Ti4SnSiN2 (space group P-6m2), C substituting for N, 1 in 8 | r²SCAN | lattice parameter along the a axis: 3.056 angstrom | lattice constant c: 13.20 angstrom | average bond length at the dopant site (6 nearest neighbors): 2.113 angstrom | per-atom volume change ΔV/V0: 0.491 %
wolframite-type InVO4 (space group P2/c), Y substituting for In, 1 in 4 | PBEsol | lattice parameter along the a axis: 4.803 angstrom | lattice parameter b: 5.563 angstrom | lattice constant c: 4.979 angstrom | average bond length at the dopant site (6 nearest neighbors): 2.273 angstrom | per-atom volume change ΔV/V0: 0.804 %
Cu2MgO3 (space group Pmmn, orthorhombic), As(O) defect (4-fold site), site fraction 1/24 | r²SCAN | lattice parameter along the a axis: 4.173 angstrom | lattice parameter b: 9.353 angstrom | lattice constant c: 3.172 angstrom | average bond length at the dopant site (4 nearest neighbors): 2.322 angstrom | per-atom volume change ΔV/V0: 3.611 %
InZn7Ca2 (space group C222, orthorhombic), Cd(Zn) defect (site 3 of 5), site fraction 1/21 | r²SCAN | lattice parameter along the a axis: 6.065 angstrom | lattice parameter b: 6.072 angstrom | lattice constant c: 10.71 angstrom | average bond length at the dopant site (4 nearest neighbors): 2.785 angstrom | per-atom volume change ΔV/V0: 1.308 %
chalcopyrite InCuS2, B(In) defect, site fraction 1/8 | r²SCAN | lattice parameter along the a axis: 5.448 angstrom | lattice constant c: 10.91 angstrom | average bond length at the dopant site (4 nearest neighbors): 1.991 angstrom | per-atom volume change ΔV/V0: -4.585 %
BiAuPd2 (space group Fm-3m, cubic), Sb(Bi) defect, site fraction 1/8 | r²SCAN | lattice parameter along the a axis: 6.620 angstrom | average bond length at the dopant site (8 nearest neighbors): 2.752 angstrom | per-atom volume change ΔV/V0: -0.509 %
Cs2Li2HfSe4 (space group C222), Ba substituting for Cs, 1 in 8 | r²SCAN | lattice parameter along the a axis: 6.326 angstrom | lattice parameter b: 14.12 angstrom | lattice constant c: 6.343 angstrom | average bond length at the dopant site (16 nearest neighbors): 3.976 angstrom | per-atom volume change ΔV/V0: -2.125 %
YB4 (space group P4/mbm, tetragonal) | r²SCAN | lattice parameter along the a axis: 7.104 angstrom | lattice constant c: 4.018 angstrom [experiment: a = 7.09, c = 4.01 Å (tetragonal D1e)]